DFT results

compound & space group & system & theory & V/N [Å³/atom] \\
\hline
CrNiTe2 & No. 164 & [11-20] axis strained uniaxially by -1.5% & DFT-PBE & 20.6 \\
Bi2SbTe3 & P-3m1 & - & PET-OMat-S (machine-learned potential) & 32.0 \\